Simulation summary

TaNi₂Zn (P4/mmm, tetragonal) by r2SCAN → imaginary part of the interband dielectric function at 0.5 eV 60, imaginary part of the interband dielectric function at 0.75 eV 48, imaginary part of the interband dielectric function at 1 eV 40, imaginary part of the interband dielectric function at 1.25 eV 31, imaginary part of the interband dielectric function at 1.5 eV 23, imaginary part of the interband dielectric function at 2 eV 19
Ca₆Ag₅ (Immm, orthorhombic) by r2SCAN → imaginary part of the interband dielectric function at 3 eV 2.6, imaginary part of the interband dielectric function at 5 eV 2.5
Pd₇Cu (Fm3̄m, cubic) by r2SCAN → imaginary part of the interband dielectric function at 3 eV 9.1, imaginary part of the interband dielectric function at 5 eV 5.4
Ca₅Al₅Sn (P6̄m2, hexagonal) by r2SCAN → imaginary part of the interband dielectric function at 0.5 eV 31, imaginary part of the interband dielectric function at 0.75 eV 31, imaginary part of the interband dielectric function at 1 eV 32, imaginary part of the interband dielectric function at 1.25 eV 30, imaginary part of the interband dielectric function at 1.5 eV 25, imaginary part of the interband dielectric function at 2 eV 22
CaYMg2 (Fm-3m) by r2SCAN → imaginary part of the interband dielectric function at 3 eV 6.5, imaginary part of the interband dielectric function at 5 eV 3.3
YMgIr4 (F-43m) by r2SCAN → imaginary part of the interband dielectric function at 0.5 eV 79, imaginary part of the interband dielectric function at 0.75 eV 81, imaginary part of the interband dielectric function at 1 eV 56, imaginary part of the interband dielectric function at 1.25 eV 45, imaginary part of the interband dielectric function at 1.5 eV 40, imaginary part of the interband dielectric function at 2 eV 39
SrNi₄SbAs₂ (P4/mmm, tetragonal) by r2SCAN → imaginary part of the interband dielectric function at 3 eV 5.2, imaginary part of the interband dielectric function at 5 eV 6.8
Mg₄ZnIn₃ (P4/mmm, tetragonal) by r2SCAN → imaginary part of the interband dielectric function at 3 eV 7.3, imaginary part of the interband dielectric function at 5 eV 1.2